First-principles data

1. Au3Ag2In (P2/m), (001) surface, 12.8 Å film: r2SCAN (remark: doubtful: the k-mesh, or the interpolation on it, may be too coarse) density of states within about 0.2 eV of the Fermi level 0.272 states/eV per atom
2. YSc<sub>5</sub>P<sub>6</sub>(010) surface (C2/m, #12), 16.9 Å film: vdW-DF density of states within about 0.2 eV of the Fermi level 0.209 states/eV per atom
3. AuCd-type MoPt(110) surface, 7.0 Å film: LDA density of states within about 0.2 eV of the Fermi level 1.106 states/eV per atom
4. Sc2Zr2N3 (C2/m), (001) surface, 5.4 Å film: r²SCAN+SOC density of states within about 0.2 eV of the Fermi level 0.787 states/eV per atom